crystal & system & theory & remark & result \\
\hline
clean W(110) surface & reaction HfCp(NMe2)3 → C11H22HfN3* + H* (by C-H scission; HfCp(NMe2)3 = (cyclopentadienyl)tris(dimethylamido)hafnium) at a full inhibitor layer of diethyl sulfide (bound by Et2S → C2H5S* + C2H5*; 2.7 per nm²), 1.48 nm² periodic slab, gas held at 10 Pa & transition-state theory on optB88-vdW//r2SCAN+rVV10 & not checked against measurements; assumes that the H is carried off; the inhibitors move aside, over an unknown barrier; with estimated vibrations & log10(r_net / s⁻¹) per site at 150 °C, competing reactions neglected -14.2; log10(r_net / s⁻¹) per site at 250 °C, competing reactions neglected -12.8; log10(r_net / s⁻¹) per site at 350 °C, competing reactions neglected -11.9 \\
InGaZnO4 quenched into the amorphous state at 3 K ps⁻¹ & O atom (neighbours Ga at 1.87 Å (which has 4 O), In at 2.13 Å (5 O), Zn at 2.15 Å (5 O), In at 2.55 Å (6 O); 3.91 Å from the defect) at interstitial H (charge -1; as H on metal; nearest metals Zn at 1.6 Å, Zn at 1.8 Å, Ga at 3.0 Å, Zn at 3.4 Å and Zn at 3.4 Å) & r2SCAN & such values missed their lab check; a learned potential made the glass; usually not the lowest form at this charge; includes a lasting rearrangement of the glass & ¹⁷O quadrupole coupling constant (C_Q) -2.85 MHz; electric-field-gradient (EFG) asymmetry η 0.51 \\
acetic acid adsorbed on bare α-quartz SiO2(0001), closed by siloxane bridges & associative (non-dissociative) adsorption at 0.70 nm⁻² & r2SCAN+rVV10 & - & surface deformation energy 0.02 eV; adsorbate distortion energy 0.00 eV; interaction energy of the deformed adsorbate and surface -0.39 eV; nonlocal dispersion component of E_ads -0.16 eV \\
hydroxylated monoclinic HfO2(-111), with 2.3 terminal OH and 2.3 bridging OH per nm² & Si atom (in C8H11O2Si; bonded to 2 O and C, and to 2 O of the surface) of the adsorbed product of the step O-H* + SiPh(OMe)3 → O-SiPh(OMe)2* + MeOH, coverage 0.76 per nm² & HSE06 ΔSCF on r2SCAN+rVV10 geometries & not checked against measurements; the product may have lower forms & core-level Si 2p3/2 binding-energy shift (relative to Si bonded to 3 O and C in gaseous SiPh(OMe)3) -0.37 eV \\
Si(100)-(2×1) with the dangling bond of every dimer atom saturated by one F & Cl atom (in Cl2HSi; bonded to Si; one of 2 alike) of reacted SiHCl3 (split into Cl2FHSi (with F from the slab, with no bond to the surface) and Cl (on Si)), surface concentration Γ = 0.85 nm⁻² & r2SCAN ΔSCF on r2SCAN+rVV10 geometries & its lab check passed, but had no case like this; other products may be lower & Cl 2p3/2 BE (vs. E_vac of the adsorbate-free surface, one-point calibration to experiment) 205.89 eV \\
clean Ru(0001) surface & reaction Hf(OtBu)4 → C16H35HfO4* + H* (by C-H scission; Hf(OtBu)4 = tetrakis(tert-butoxo)hafnium) at a full inhibitor layer of acetic acid (bound by AcOH → C2H3O2* + ½ H2; 7.6 per nm²), less one molecule per cell,, 1.57 nm² periodic slab, gas held at 10 Pa & transition-state theory on rev-vdW-DF2//r2SCAN+rVV10 & not checked against measurements; with estimated vibrations & E_a(from adsorbed state, 250 °C) in the Arrhenius rate law 1.99 eV; decadic logarithm of the rate coefficient in s⁻¹ for reaction out of the adsorbed state at 250 °C -7.8; log k_b (base 10, backward reaction, s⁻¹) at 250 °C 8.9; decadic logarithm of the reaction probability per incident molecule at 250 °C -23.8 \\
gas-phase dissociative electron attachment e⁻ + ScEtCl2 → ScCl2 + C2H5⁻ & - & B2GP-PLYP-D3(BJ)//ωB97X-D3(BJ) & not checked against measurements & thermochemical onset at 0 K 3.35 eV \\
β-Si3N4(0001) bearing 6.0 NH2 groups and 6.0 NH groups per nm² & reaction N-W(NtBu)2(NMe2)* + NH3 → N-W(NtBu)2(NH2)* + HNMe2 (co-reactant's ligand exchange; following N-H* + W(NtBu)2(NMe2)2 → N-W(NtBu)2(NMe2)* + HNMe2; the grafted W is bonded to one NH of the surface), 1.50 nm² surface cell & transition-state theory on rev-vdW-DF2//r2SCAN+rVV10 & r2SCAN+rVV10 missed its lab check on barriers & lg(r/s⁻¹) per free surface site, gas → TS, 1 Torr, 100 °C -8.6; lg(r/s⁻¹) per free surface site, gas → TS, 1 Torr, 200 °C -6.6; lg(r/s⁻¹) per free surface site, gas → TS, 1 Torr, 300 °C -5.2; lg(r/s⁻¹) per free surface site, gas → TS, 1 Torr, 400 °C -4.3; log10 of the rate constant in s⁻¹ from the adsorbed state at 100 °C 0.6 \\
clean Mo(110) surface & reaction Mo(C6H6)2 → C12H11Mo* + H* (by C-H scission) at a full inhibitor layer of (dimethylamino)trimethylsilane (bound by SiMe3(NMe2) → SiC5H14N* + ½ H2; 2.0 per nm²), 1.54 nm² supercell & rev-vdW-DF2//r2SCAN+rVV10 & not checked against measurements; an unconfirmed saddle; the inhibitors move aside, over an unknown barrier & ΔE‡ (from the adsorbed state) 1.16 eV \\
AlN(0001) with three NH2 and one NH3 per four surface Al atoms & reaction N-H* + HfCp(OMe)3 → N-Hf(OMe)3* + CpH (HfCp(OMe)3 = (cyclopentadienyl)trimethoxohafnium), 1.00 nm² supercell & ωB97M-V//r2SCAN+rVV10 & not checked against measurements; the polar slab has an unscreened field & ΔE, separated reactants → adsorbed products -1.14 eV; overall reaction energy, separated reactants to separated products -0.73 eV; ΔE_rxn (separated reactants → separated products, surface annealed) -0.91 eV; energy cost of desorbing the volatile by-product 0.41 eV \\
interstitial hydrogen just below the silicon-terminated (112) surface of tetragonal WSi2 & adsorbate density 9.7 H nm⁻² (8/cell), lowest-energy position of the weakest-bound atom for depths from 2.15 to 4.3 Å, remaining adsorbates on the surface & rev-vdW-DF2 & - & H vib. freq. (fixed host, min. of 3 modes) 958 cm^-1; median of the three hydrogen vibration frequencies in the rigid-lattice approximation 1029 cm^-1; H local vibrational mode (LVM) frequency, highest of three, host frozen 1338 cm^-1 \\